First-principles data

Q: What does r2SCAN give for an O atom (bonded to 2 Ga and 1 Zn; 3.45 Å from the defect) at an O vacancy holding one H (charge -1; as H on metal; the missing O was bonded to 3 Ga; nearest metals Ga at 1.6 Å, Ga at 1.7 Å, Ga at 2.2 Å, Ga at 3.2 Å and Ga at 3.3 Å) in amorphous Ga-Zn oxide (Ga:Zn = 5:1) (remark: such values missed their lab check; a learned potential made the glass; metals trap two of the electrons; the sign means little, as η is near 1)?
A: The ¹⁷O QCC (C_Q) is -4.57 MHz and the quadrupole asymmetry parameter η is 0.97.